With r2SCAN+rVV10, we obtain for the platinum(001)–strontium fluoride (111) interface (remark: this method failed a lab check: a work of adhesion's change between two substrates) a separation work of 0.58 J/m², a work of adhesion (limited to the metal's work of cohesion) of 0.58 J/m² and a wetting angle of 140 degrees.
With r2SCAN, we obtain for In substituting for Si at the MoSi2(001)/Si(110) interface (areal density 0.8 × 10¹⁴ cm⁻²) (remark: the contact is strongly strained; the reference site may not be converged; an idealized interface; this method failed its lab check) an energy of segregation from the silicon interior to the interface of -1.50 eV and a segregation energy E_seg from the MoSi2 interior of -2.02 eV.
Calculations on Fm-3m ZrO2(110) on Cmc21 BaMgF4(010) with r2SCAN+rVV10 with HSE06 band edges yield a ΔEv (film relative to the substrate) of 3.56 eV and a ΔEc (film relative to the substrate) of -0.91 eV.
With r2SCAN with HSE06 band edges, we obtain for copper on SiGe(110) an electron Schottky barrier of 0.66 eV and a hole Schottky barrier of 0.37 eV.